r2SCAN with semicore states predicts that an O atom (bonded to 2 Ga and 1 Zn at 1.82 to 2.14 Å) in a-InGaZnO4 (low density, 5.24 g/cc) (quenched sample no. 3, free of defects) (remark: such values missed their lab check; a learned potential made the glass) has a ¹⁷O quadrupolar coupling constant C_Q of -5.73 MHz.